Relaxed structures from a DFT study of these cases:
- a 2-atom Mg cluster on α-cristobalite SiO2(101) with 2.4 OSiMe3 and 2.4 OH per nm²
- a single Mg adatom on α-cristobalite SiO2(101) with 2.4 OSiMe3 and 2.4 OH per nm²
- a 3-atom Mg cluster on α-cristobalite SiO2(101) with 2.4 OSiMe3 and 2.4 OH per nm²
- a 4-atom Mg cluster on α-cristobalite SiO2(101) with 2.4 OSiMe3 and 2.4 OH per nm²
- a 5-atom Mg cluster on α-cristobalite SiO2(101) with 2.4 OSiMe3 and 2.4 OH per nm²
- a 6-atom Mg cluster on α-cristobalite SiO2(101) with 2.4 OSiMe3 and 2.4 OH per nm²

They can include metastable forms and reference structures, such as a clean host or a free molecule. Learned potentials proposed many of the starting structures, and made any amorphous part.

A slab (C12H48Mg5O64Si36), relaxed in r2SCAN+rVV10 with the first 40 atoms held:
165
Lattice="12.8567 0 0 -2.0524 12.6918 0 0 0 30.6" pbc="T T F"
H 7.08 2.814 2
H 3.353 5.987 2
H -0.375 9.16 2
H 8.755 12.333 2
H 1.73 0.184 2.474
H 10.859 3.357 2.474
H 7.132 6.53 2.474
H 3.405 9.703 2.474
O 5.86 1.102 3.332
O 2.133 4.275 3.332
O 11.262 7.448 3.332
O 7.535 10.621 3.332
Si 6.589 2.542 3.355
Si 2.862 5.715 3.355
Si -0.866 8.888 3.355
Si 8.264 12.061 3.355
Si 2.254 0.294 3.843
O 9.266 0.518 3.774
Si 11.383 3.467 3.843
O 5.539 3.691 3.774
Si 7.656 6.64 3.843
O 1.812 6.864 3.774
Si 3.929 9.813 3.843
O 10.942 10.037 3.774
O 0 2.816 3.898
O 9.129 5.989 3.898
O 5.402 9.162 3.898
O 1.675 12.335 3.898
Si 5.232 0.017 4.345
O 2.383 1.84 4.29
Si 1.505 3.19 4.345
O 11.512 5.013 4.29
Si 10.634 6.363 4.345
O 7.785 8.186 4.29
Si 6.907 9.536 4.345
O 4.058 11.358 4.29
O 7.806 2.577 4.414
O 4.078 5.75 4.414
O 0.351 8.923 4.414
O 9.48 12.096 4.414
Si 9.103 1.722 4.836
Si 5.377 4.892 4.847
Si 1.649 8.069 4.84
O 10.41 2.671 4.867
O 6.681 5.845 4.866
O 2.957 9.016 4.866
Si 10.778 11.235 4.855
O -0.774 12.19 4.865
O 5.29 0.632 5.836
O 1.512 3.806 5.848
O 10.675 7 5.829
O 6.939 10.151 5.846
O 8.879 1.122 6.311
O 5.181 4.296 6.334
O 1.431 7.489 6.325
O 10.587 10.641 6.346
O 9.608 5.077 7.231
O 2.122 11.412 7.24
Si 4.843 0.19 7.321
O 0.481 1.897 7.306
Si 10.249 6.56 7.321
O 5.88 8.233 7.268
Si 6.512 9.719 7.343
Si 1.115 3.381 7.357
O 11.092 0.574 7.65
O 7.377 3.769 7.731
O 3.637 6.942 7.668
Si 9.597 1.165 7.752
Si 5.866 4.328 7.798
Si 2.14 7.531 7.772
O -0.108 10.102 7.786
Si -1.617 10.674 7.828
O 3.734 1.23 7.862
O 9.141 7.581 7.897
O 5.403 10.736 7.935
O 0.018 4.388 7.991
O 6.107 0.238 8.32
Si 12.545 0.885 8.293
O 9.692 2.677 8.325
O 2.417 3.445 8.311
Si 8.874 4.068 8.265
O 11.537 6.611 8.288
Si 5.105 7.231 8.276
O 7.775 9.769 8.342
Si 1.391 10.427 8.304
O 5.916 5.838 8.385
O 2.211 9.034 8.373
O -1.549 12.189 8.401
O 8.722 0.255 8.746
Si 3.638 2.521 8.828
O 5.001 3.39 8.783
O 1.285 6.599 8.761
O 10.349 9.758 8.813
Si -0.084 5.747 8.87
Si 9.003 8.864 8.879
Si 5.317 12.069 8.852
O 12.436 1.484 9.797
O 8.906 4.66 9.773
O 5.044 7.828 9.784
O 1.427 11.066 9.796
H 12.04 2.353 9.911
H 4.662 8.701 9.916
H 1.058 11.947 9.921
H 8.439 5.481 9.955
O 3.378 1.994 10.324
O -0.305 5.423 10.429
O 8.733 8.346 10.368
O 5.142 11.681 10.401
H 0.069 8.52 10.451
H 7.653 2.134 10.723
H 11.226 8.231 10.825
H 5.959 1.706 10.967
H 3.923 4.932 11.247
C -0.619 8.161 11.221
H 9.87 0.302 11.35
C 6.953 1.655 11.414
H 0.931 3.649 11.379
H 6.401 9.867 11.365
H 6.925 6.038 11.469
H 2.301 6.782 11.499
Si -0.14 6.443 11.748
Si 3.157 2.642 11.838
H 5.26 3.916 11.788
Si 5.42 12.594 11.775
Si 8.126 8.151 11.898
H 0.799 2.001 11.994
C 4.214 4.169 11.973
C 1.346 2.941 12.098
H 8.554 5.664 12.076
H 5.69 8.454 12.14
H -0.539 8.857 12.062
C 6.556 9.118 12.141
C 7.714 6.353 12.161
C 7.236 12.617 12.195
H 6.948 2.255 12.33
C 1.629 6.517 12.319
H 7.635 11.642 12.472
H 3.236 0.377 12.833
H 1.976 5.584 12.76
H 10.594 5.683 12.779
H 3.355 11.698 12.768
H 9.704 9.779 12.887
H 9.458 0.605 13.036
H 4.146 4.618 12.968
H 4.771 1.218 13.113
C 3.69 1.347 13.064
H 1.163 3.332 13.103
C 11.641 5.719 13.08
H 1.719 7.298 13.081
H 10.294 8.137 13.14
C 9.397 8.755 13.117
H 6.589 9.632 13.103
C 4.388 11.805 13.107
H 7.3 6.239 13.168
H 11.958 4.696 13.298
H 4.756 10.808 13.35
H 11.709 6.295 14.007
H 4.385 12.398 14.027
H 3.338 1.648 14.06
H 8.966 8.757 14.121
Mg 0.638 10.382 14.861
Mg 0.72 0.261 15.244
Mg 5.479 2.839 16.093
Mg 2.275 3.148 16.459
Mg 3.669 0.22 16.593

A slab (C12H48Mg5O64Si36), relaxed in r2SCAN+rVV10 with the first 40 atoms held:
165
Lattice="12.8567 0 0 -2.0524 12.6918 0 0 0 30.6" pbc="T T F"
H 7.08 2.814 2
H 3.353 5.987 2
H -0.375 9.16 2
H 8.755 12.333 2
H 1.73 0.184 2.474
H 10.859 3.357 2.474
H 7.132 6.53 2.474
H 3.405 9.703 2.474
O 5.86 1.102 3.332
O 2.133 4.275 3.332
O 11.262 7.448 3.332
O 7.535 10.621 3.332
Si 6.589 2.542 3.355
Si 2.862 5.715 3.355
Si -0.866 8.888 3.355
Si 8.264 12.061 3.355
Si 2.254 0.294 3.843
O 9.266 0.518 3.774
Si 11.383 3.467 3.843
O 5.539 3.691 3.774
Si 7.656 6.64 3.843
O 1.812 6.864 3.774
Si 3.929 9.813 3.843
O 10.942 10.037 3.774
O 0 2.816 3.898
O 9.129 5.989 3.898
O 5.402 9.162 3.898
O 1.675 12.335 3.898
Si 5.232 0.017 4.345
O 2.383 1.84 4.29
Si 1.505 3.19 4.345
O 11.512 5.013 4.29
Si 10.634 6.363 4.345
O 7.785 8.186 4.29
Si 6.907 9.536 4.345
O 4.058 11.358 4.29
O 7.806 2.577 4.414
O 4.078 5.75 4.414
O 0.351 8.923 4.414
O 9.48 12.096 4.414
Si 9.103 1.722 4.835
Si 5.377 4.892 4.848
Si 1.649 8.069 4.839
O 10.41 2.671 4.866
O 6.681 5.845 4.866
O 2.957 9.016 4.865
Si 10.778 11.235 4.854
O -0.774 12.19 4.865
O 5.28 0.635 5.836
O 1.524 3.801 5.85
O 10.669 7.001 5.828
O 6.939 10.152 5.845
O 8.88 1.122 6.31
O 5.182 4.296 6.335
O 1.432 7.486 6.324
O 10.588 10.64 6.344
O 9.611 5.071 7.229
O 2.124 11.411 7.241
Si 4.842 0.19 7.323
O 0.489 1.888 7.301
Si 10.248 6.555 7.32
O 5.887 8.227 7.264
Si 6.514 9.714 7.341
Si 1.124 3.372 7.358
O 11.097 0.574 7.646
O 7.377 3.767 7.732
O 3.641 6.941 7.666
Si 9.6 1.16 7.75
Si 5.865 4.325 7.8
Si 2.144 7.529 7.77
O -0.105 10.099 7.783
Si -1.615 10.67 7.826
O 3.737 1.222 7.887
O 9.14 7.571 7.907
O 5.402 10.725 7.937
O 0.023 4.383 7.979
O 6.117 0.237 8.309
Si 12.55 0.882 8.291
O 9.691 2.671 8.327
O 2.416 3.433 8.325
Si 8.875 4.063 8.264
O 11.541 6.609 8.279
Si 5.109 7.229 8.274
O 7.779 9.765 8.339
Si 1.392 10.425 8.303
O 5.917 5.835 8.388
O 2.212 9.031 8.371
O -1.549 12.183 8.402
O 8.729 0.242 8.738
O 5.001 3.389 8.786
O 1.288 6.595 8.758
O 10.353 9.75 8.809
Si 5.319 12.063 8.848
Si 3.641 2.516 8.852
Si -0.08 5.742 8.854
Si 9.005 8.861 8.88
O 12.443 1.482 9.794
O 8.91 4.662 9.771
O 5.049 7.83 9.78
O 1.427 11.056 9.797
H 12.046 2.351 9.909
H 8.421 5.47 9.95
H 4.67 8.706 9.909
H 1.074 11.942 9.928
O 3.395 2.002 10.354
O -0.307 5.413 10.412
O 8.735 8.355 10.374
O 5.139 11.684 10.398
H 0.031 8.52 10.456
H 7.66 2.143 10.664
H 11.192 8.225 10.844
H 5.969 1.715 10.943
H 3.914 4.953 11.234
C -0.649 8.153 11.23
H 9.888 0.34 11.289
H 6.393 9.874 11.346
C 6.972 1.672 11.372
H 0.935 3.636 11.388
H 6.874 6.046 11.401
H 2.27 6.81 11.507
Si -0.158 6.432 11.727
H 5.26 3.953 11.782
Si 5.444 12.617 11.755
Si 3.177 2.657 11.872
Si 8.098 8.14 11.888
H 0.822 1.996 12.029
C 4.213 4.202 11.97
C 1.358 2.944 12.116
H 8.481 5.645 12.052
C 7.648 6.347 12.116
H -0.56 8.837 12.078
C 6.548 9.137 12.134
C 7.268 12.636 12.136
H 5.673 8.487 12.159
H 6.98 2.285 12.28
C 1.601 6.513 12.32
H 7.673 11.654 12.385
H 1.964 5.572 12.731
H 10.56 5.618 12.69
H 3.396 11.763 12.823
H 3.29 0.43 12.943
H 9.507 0.604 12.99
H 4.152 4.666 12.958
C 11.597 5.676 13.027
H 9.672 9.717 12.962
C 3.729 1.413 13.134
H 1.175 3.345 13.12
H 7.205 6.232 13.11
H 1.683 7.272 13.105
H 10.257 8.064 13.146
C 9.362 8.684 13.143
H 6.603 9.67 13.085
C 4.441 11.858 13.123
H 4.811 1.301 13.166
H 11.935 4.659 13.249
H 4.804 10.86 13.368
H 11.623 6.263 13.953
H 4.478 12.463 14.033
H 3.398 1.73 14.128
H 8.921 8.64 14.143
Mg 8.638 3.494 15.021
Mg 11.64 2.374 15.466
Mg 1.093 4.903 16.176
Mg -0.189 7.875 16.38
Mg 10.757 5.279 16.629

A slab (C12H48Mg5O64Si36), relaxed in r2SCAN+rVV10 with the first 40 atoms held:
165
Lattice="12.8567 0 0 -2.0524 12.6918 0 0 0 30.6" pbc="T T F"
H 7.08 2.814 2
H 3.353 5.987 2
H -0.375 9.16 2
H 8.755 12.333 2
H 1.73 0.184 2.474
H 10.859 3.357 2.474
H 7.132 6.53 2.474
H 3.405 9.703 2.474
O 5.86 1.102 3.332
O 2.133 4.275 3.332
O 11.262 7.448 3.332
O 7.535 10.621 3.332
Si 6.589 2.542 3.355
Si 2.862 5.715 3.355
Si -0.866 8.888 3.355
Si 8.264 12.061 3.355
Si 2.254 0.294 3.843
O 9.266 0.518 3.774
Si 11.383 3.467 3.843
O 5.539 3.691 3.774
Si 7.656 6.64 3.843
O 1.812 6.864 3.774
Si 3.929 9.813 3.843
O 10.942 10.037 3.774
O 0 2.816 3.898
O 9.129 5.989 3.898
O 5.402 9.162 3.898
O 1.675 12.335 3.898
Si 5.232 0.017 4.345
O 2.383 1.84 4.29
Si 1.505 3.19 4.345
O 11.512 5.013 4.29
Si 10.634 6.363 4.345
O 7.785 8.186 4.29
Si 6.907 9.536 4.345
O 4.058 11.358 4.29
O 7.806 2.577 4.414
O 4.078 5.75 4.414
O 0.351 8.923 4.414
O 9.48 12.096 4.414
Si 9.104 1.724 4.832
Si 5.376 4.891 4.845
Si 1.649 8.066 4.841
O 10.412 2.67 4.866
O 6.68 5.845 4.865
O 2.953 9.02 4.868
Si 10.777 11.236 4.854
O -0.771 12.186 4.867
O 5.272 0.649 5.831
O 1.555 3.805 5.843
O 10.688 6.999 5.832
O 6.899 10.143 5.854
O 8.881 1.125 6.305
O 5.18 4.277 6.323
O 1.445 7.467 6.325
O 10.574 10.648 6.346
O 9.588 5.073 7.184
O 2.119 11.425 7.228
Si 4.841 0.212 7.318
O 0.515 1.877 7.27
Si 1.141 3.366 7.342
Si 10.243 6.547 7.319
O 5.836 8.241 7.298
Si 6.484 9.719 7.364
O 11.108 0.586 7.628
Si 9.614 1.175 7.738
O 7.379 3.738 7.724
Si 5.873 4.313 7.782
O 3.621 6.917 7.751
Si 2.122 7.496 7.788
O -0.131 10.12 7.787
Si -1.652 10.682 7.834
O 3.724 1.216 7.9
O 0.026 4.379 7.922
O 9.142 7.574 7.895
O 5.401 10.744 7.998
Si 8.877 4.07 8.238
Si 1.379 10.411 8.233
O 6.112 0.253 8.299
Si 12.557 0.902 8.276
O 9.712 2.688 8.307
O 2.412 3.43 8.334
O 5.948 5.829 8.341
O 11.511 6.562 8.316
Si 5.108 7.213 8.318
O 2.187 9.025 8.35
O 7.775 9.766 8.326
O -1.562 12.19 8.417
O 8.742 0.262 8.725
O 5.004 3.384 8.768
O 1.24 6.598 8.781
O 10.341 9.748 8.818
Si 3.643 2.519 8.862
Si -0.099 5.69 8.866
Si 8.989 8.854 8.881
Si 5.322 12.108 8.87
O 8.929 4.693 9.732
O 12.456 1.534 9.762
O 5.132 7.758 9.836
O 1.461 11.03 9.777
H 12.116 2.429 9.867
H 1.046 11.891 9.943
H 8.344 5.425 9.955
H 4.444 8.347 10.195
O 3.419 2.011 10.369
H 7.788 2.297 10.403
O -0.292 5.23 10.389
O 8.708 8.35 10.369
O 5.123 11.87 10.451
H -0.156 8.203 10.696
H 3.229 5.092 10.859
H 10.964 7.926 10.854
H 6.151 1.978 10.975
H 6.655 6.125 10.966
H 10.06 0.813 11.101
H 6.269 9.816 11.139
C 7.207 1.923 11.248
H 4.841 4.5 11.286
C -0.937 7.821 11.364
Mg 2.507 10.014 11.365
H 0.749 3.312 11.544
C 3.797 4.533 11.61
H 7.939 11.819 11.594
Si 7.73 0.187 11.685
C 9.592 0.121 11.802
Si 3.158 2.796 11.83
Si -0.517 6.068 11.824
Si 7.934 8.089 11.82
C 7.249 6.355 11.853
H 1.01 1.64 12.038
H 8.016 5.592 11.999
H 7.38 2.612 12.08
H 10.125 5.017 12.11
C 6.587 9.343 12.067
C 1.342 2.67 12.195
H -0.951 8.468 12.245
H 1.832 6.679 12.315
H 3.758 5.102 12.541
H 5.703 8.879 12.511
C 11.031 5.093 12.713
H 6.563 6.277 12.702
H 6.929 10.124 12.748
H 9.916 0.401 12.808
C 1.034 6.149 12.841
H 11.404 4.076 12.872
H 5.172 1.99 13.063
H 3.81 0.865 13.23
C 4.091 1.921 13.173
H 1.127 2.933 13.234
H 1.407 5.177 13.156
H 9.919 7.527 13.235
C 9.148 8.294 13.209
H 9.643 9.268 13.169
H 3.793 12.363 13.22
C 4.883 12.311 13.264
H 5.154 11.284 13.514
H 10.775 5.505 13.691
H 0.805 6.728 13.743
H 7.256 0.261 14.091
H 3.825 2.366 14.137
Mg 1.162 10.283 14.079
H 8.602 8.251 14.157
Mg -1.407 11.876 14.417
Mg -0.918 9.497 16.148
Mg 0.68 12.009 16.55

A slab (C12H48Mg5O64Si36), relaxed in r2SCAN+rVV10 with the first 40 atoms held:
165
Lattice="12.8567 0 0 -2.0524 12.6918 0 0 0 30.6" pbc="T T F"
H 7.08 2.814 2
H 3.353 5.987 2
H -0.375 9.16 2
H 8.755 12.333 2
H 1.73 0.184 2.474
H 10.859 3.357 2.474
H 7.132 6.53 2.474
H 3.405 9.703 2.474
O 5.86 1.102 3.332
O 2.133 4.275 3.332
O 11.262 7.448 3.332
O 7.535 10.621 3.332
Si 6.589 2.542 3.355
Si 2.862 5.715 3.355
Si -0.866 8.888 3.355
Si 8.264 12.061 3.355
Si 2.254 0.294 3.843
O 9.266 0.518 3.774
Si 11.383 3.467 3.843
O 5.539 3.691 3.774
Si 7.656 6.64 3.843
O 1.812 6.864 3.774
Si 3.929 9.813 3.843
O 10.942 10.037 3.774
O 0 2.816 3.898
O 9.129 5.989 3.898
O 5.402 9.162 3.898
O 1.675 12.335 3.898
Si 5.232 0.017 4.345
O 2.383 1.84 4.29
Si 1.505 3.19 4.345
O 11.512 5.013 4.29
Si 10.634 6.363 4.345
O 7.785 8.186 4.29
Si 6.907 9.536 4.345
O 4.058 11.358 4.29
O 7.806 2.577 4.414
O 4.078 5.75 4.414
O 0.351 8.923 4.414
O 9.48 12.096 4.414
Si 9.107 1.721 4.838
Si 1.65 8.072 4.832
Si 10.775 11.234 4.846
O 10.407 2.679 4.866
Si 5.378 4.891 4.859
O 6.683 5.844 4.865
O 2.957 9.019 4.866
O -0.777 12.189 4.866
O 5.271 0.646 5.832
O 10.702 6.995 5.827
O 6.939 10.148 5.844
O 1.485 3.781 5.863
O 8.915 1.121 6.317
O 1.43 7.482 6.31
O 10.541 10.603 6.309
O 5.199 4.33 6.367
O 9.344 5.219 7.184
O 1.869 11.575 7.21
Si 4.689 0.306 7.3
Si 10.09 6.659 7.271
O 5.666 8.365 7.277
Si 6.391 9.812 7.325
O 0.234 2.028 7.368
Si 0.975 3.46 7.37
O 3.648 1.452 7.747
O 9.022 7.788 7.68
Si 9.506 1.233 7.813
Si 2.042 7.636 7.79
O -0.214 10.052 7.82
Si -1.689 10.71 7.795
O 5.312 10.922 7.779
O 10.974 0.588 7.923
Si 5.737 4.443 7.892
O -0.083 4.593 7.872
O 3.502 6.963 7.865
O 7.237 3.841 8.012
O -1.534 12.253 8.227
O 9.62 2.796 8.26
Si 8.784 4.166 8.272
O 2.186 9.172 8.27
Si 1.272 10.51 8.276
O 5.881 0.281 8.385
Si 12.496 0.91 8.389
O 2.202 3.503 8.417
O 5.838 5.977 8.397
O 11.256 6.644 8.39
Si 4.997 7.356 8.354
O 7.594 9.835 8.406
O 8.488 0.444 8.766
Si -0.25 5.879 8.832
O 1.028 6.848 8.762
Si 8.892 8.953 8.804
O 10.202 9.902 8.808
Si 5.151 12.151 8.823
Si 3.482 2.615 8.866
O 4.78 3.587 8.86
O 9.098 4.81 9.779
O 5.022 7.982 9.847
O 1.325 11.1 9.779
O -0.21 1.325 9.934
H 8.743 5.695 9.96
H 4.77 8.899 9.992
H 1.044 12.004 9.951
O 8.721 8.23 10.225
O 3.275 1.949 10.301
O 5.029 11.611 10.332
H 12.021 1.95 10.37
O -0.408 5.505 10.428
H 2.821 6.15 10.459
H 7.779 2.02 10.781
H -0.451 8.371 10.882
H 7.785 11.493 10.855
Mg 10.775 4.056 11.02
H 1.293 8.547 10.973
H 6.129 1.593 11.245
H 2.407 4.597 11.188
H 10.02 0.498 11.282
C 2.362 5.678 11.327
C 7.179 1.503 11.534
C 0.432 8.092 11.465
Si 0.617 6.242 11.617
C 7.507 12.248 11.596
H 9.821 10.646 11.729
Si 5.648 12.41 11.687
Si 8.713 8.424 11.883
H 6.554 9.62 11.887
Si 3.181 1.853 11.966
H 0.965 2.994 12.036
H 4.859 3.705 11.964
H 2.531 12.473 11.952
H 10.248 6.522 12.095
H 2.974 5.922 12.2
H 6.331 7.906 12.217
H 0.827 12.095 12.208
H 0.805 1.263 12.266
H 8.571 5.973 12.344
H 10.946 9.406 12.276
C 3.669 0.122 12.44
C 6.973 8.765 12.42
C 9.917 9.758 12.356
H 7.317 2.029 12.482
C 1.427 2.125 12.51
C 9.283 6.778 12.547
H 0.335 8.554 12.451
H 7.943 11.972 12.558
C 4.326 3.127 12.723
H 4.264 10.748 12.909
C 4.911 11.584 13.188
H 3.765 3.829 13.343
C 0.061 5.68 13.295
H 5.075 2.653 13.36
H 9.753 10.072 13.391
H 3.832 0.076 13.521
H 0.155 4.604 13.451
H -0.962 5.963 13.548
H 6.931 8.984 13.49
H 1.39 2.271 13.594
H 9.433 6.8 13.629
Mg 10.504 2.576 13.663
H 4.312 12.289 13.767
H 5.69 11.206 13.851
H 0.715 6.17 14.025
Mg 10.923 0.421 15.782
Mg 8.476 2.066 15.927
Mg 11.094 3.25 16.627

A slab (C12H48Mg5O64Si36), relaxed in r2SCAN+rVV10 with the first 40 atoms held:
165
Lattice="12.8567 0 0 -2.0524 12.6918 0 0 0 30.6" pbc="T T F"
H 7.08 2.814 2
H 3.353 5.987 2
H -0.375 9.16 2
H 8.755 12.333 2
H 1.73 0.184 2.474
H 10.859 3.357 2.474
H 7.132 6.53 2.474
H 3.405 9.703 2.474
O 5.86 1.102 3.332
O 2.133 4.275 3.332
O 11.262 7.448 3.332
O 7.535 10.621 3.332
Si 6.589 2.542 3.355
Si 2.862 5.715 3.355
Si -0.866 8.888 3.355
Si 8.264 12.061 3.355
Si 2.254 0.294 3.843
O 9.266 0.518 3.774
Si 11.383 3.467 3.843
O 5.539 3.691 3.774
Si 7.656 6.64 3.843
O 1.812 6.864 3.774
Si 3.929 9.813 3.843
O 10.942 10.037 3.774
O 0 2.816 3.898
O 9.129 5.989 3.898
O 5.402 9.162 3.898
O 1.675 12.335 3.898
Si 5.232 0.017 4.345
O 2.383 1.84 4.29
Si 1.505 3.19 4.345
O 11.512 5.013 4.29
Si 10.634 6.363 4.345
O 7.785 8.186 4.29
Si 6.907 9.536 4.345
O 4.058 11.358 4.29
O 7.806 2.577 4.414
O 4.078 5.75 4.414
O 0.351 8.923 4.414
O 9.48 12.096 4.414
Si 9.099 1.712 4.829
Si 5.389 4.895 4.849
Si 1.646 8.069 4.837
O 10.402 2.671 4.87
O 6.681 5.858 4.862
O 2.955 9.015 4.868
Si 10.773 11.236 4.857
O -0.772 12.184 4.862
O 10.647 7.036 5.817
O 6.961 10.175 5.832
O 5.232 0.592 5.864
O 1.542 3.805 5.851
O 8.841 1.038 6.268
O 5.325 4.286 6.346
O 1.416 7.456 6.309
O 10.531 10.67 6.345
O 0.506 1.836 7.208
O 9.595 5.096 7.168
O 5.868 8.258 7.2
Si 1.133 3.312 7.339
Si 10.238 6.583 7.306
Si 6.532 9.728 7.322
Si 4.856 0.192 7.39
O 2.165 11.401 7.413
O 11.117 0.481 7.546
O 3.634 6.948 7.646
O -0.146 10.103 7.637
Si 9.628 1.059 7.67
Si 5.918 4.383 7.849
Si 2.126 7.5 7.754
Si -1.642 10.694 7.815
O 5.429 10.744 7.922
O 3.779 1.226 8.003
O 7.447 3.855 8.033
O -0.019 4.293 7.963
O 9.157 7.554 7.985
O 9.8 2.614 8.098
Si 9.03 4.017 8.218
O 11.563 6.567 8.226
Si 5.098 7.289 8.24
O 6.174 0.271 8.323
Si 12.522 0.908 8.253
O 2.393 3.394 8.345
O 7.783 9.747 8.329
Si 1.291 10.381 8.321
O 5.914 5.905 8.383
O 2.131 8.988 8.371
O -1.576 12.198 8.429
O 8.768 0.24 8.749
O 1.3 6.501 8.72
O 5.008 3.441 8.765
Si -0.077 5.685 8.786
O 10.361 9.75 8.802
Si 3.664 2.556 8.915
Si 9.008 8.88 8.929
Si 5.355 12.061 8.864
O 12.325 1.679 9.655
O 9.621 4.414 9.71
O 5.027 7.936 9.721
H 4.808 8.867 9.831
O 0.932 10.917 9.788
H -0.354 8.39 10.126
Mg 11.428 3.318 10.391
H 9.115 4.929 10.355
O -0.357 5.272 10.354
O 8.725 8.444 10.437
H 1.544 11.283 10.433
O 5.126 11.611 10.389
O 3.503 2.217 10.476
H 6.666 2.001 10.588
H 4.135 5.292 10.741
H 7.386 5.779 10.663
H 10.93 7.904 10.748
H 2.167 7.246 11.005
C -0.877 8.012 11.006
H 4.265 0.038 11.202
H 8.282 1.56 11.179
Mg -0.041 0.367 11.254
H 5.555 4.384 11.26
C 7.214 1.555 11.423
H 1.292 4.072 11.413
C 4.54 4.667 11.541
C 7.803 6.036 11.641
Si -0.105 6.452 11.626
H 6.402 9.681 11.732
H 2.708 11.063 11.722
Si 4.649 12.479 11.747
H -0.809 8.8 11.764
Si 3.516 3.148 11.871
H 8.728 5.486 11.86
C 1.686 6.871 11.908
Si 8.087 7.874 11.86
C 2.824 12.141 11.89
H 10.76 3.249 12.034
H 5.626 8.121 12.045
C 1.759 3.555 12.249
H 7.085 2.193 12.298
H 2.301 6.081 12.326
C 6.495 8.739 12.275
H 1.208 2.627 12.448
H 4.6 5.285 12.441
H 7.088 5.685 12.389
H 1.669 7.696 12.63
H 2.442 12.325 12.892
H 10.903 5.577 13.04
H 10.308 7.873 13.016
H 1.679 4.173 13.144
C -0.886 5.76 13.155
Mg 9.117 11.562 13.172
H 5.205 1.908 13.283
C 9.265 8.003 13.292
H 6.486 8.974 13.341
C 5.389 11.832 13.31
H 6.481 11.789 13.299
Mg 11.309 1.793 13.387
C 4.182 2.267 13.362
H -0.424 4.821 13.461
H 3.532 1.438 13.65
H 5.001 10.844 13.561
H 9.194 8.958 13.819
H -0.754 6.481 13.967
H 9.008 7.214 14.009
H 5.107 12.514 14.12
H 4.15 2.993 14.182
Mg -1.323 12.592 14.187
